Calculated properties

When Sr₃AsSb (Pm3̄m, cubic) (at a pressure of 0.5 GPa) is calculated with PET-OMat-S (machine-learned potential), the volume is 39 Å³/atom. We ran MACE-MPA-0 (machine-learned potential) on Fe2Co2PtNi (P4mm) (+2.4% biaxial strain in the (001) plane) and found that its strain energy Es is 4.928 meV/atom and its mean in-plane stress (negative in compression) is 2.771 GPa. We ran PBE on InAl₂Sb₃ (P3m1, trigonal) and found that its orientationally averaged effective hole mass (harmonic average) is 0.118 mₑ, its GH is 25.81 GPa, its Young's modulus (Voigt–Reuss–Hill average) is 64.99 GPa, its C11 is 83.27 GPa and its C12 is 27.75 GPa. When Ga2BiAlO6 (Cm) is calculated with PBEsol (remark: without LO-TO splitting), the top zone-centre optical mode is 698 cm^-1. We ran LAK on Li₃TaTe₄ (Pm3̄m, cubic) and found that its density of electronic states g(E) within roughly 0.2 eV on either side of the Fermi level is 0.622 states/eV per atom. We ran HSE06@PBE on Li₂TaNbO₆ (P4/m, tetragonal) (at a pressure of 20 GPa) and found that its calculated band gap Eg is 4.0 eV. We ran PBE+D3(BJ) on HfS3 (P21/m) (+4.5% biaxial strain in the (001) plane, other dimensions held) (remark: doubtful) and found that its orientationally averaged effective hole mass (harmonic average) is 0.842 mₑ. We ran r²SCAN on PtCu₂Al (R3̄m, rhombohedral) and found that its density of electronic states g(E) within roughly 0.2 eV on either side of the Fermi level is 0.274 states/eV per atom.